cubic W (Pm-3n, #223), migration of the Ir interstitial / optB86b-vdW on r2SCAN geometries (remark: not checked against measurements) / solution energy at the highest saddle point, relative to bulk Ir: 7.14 eV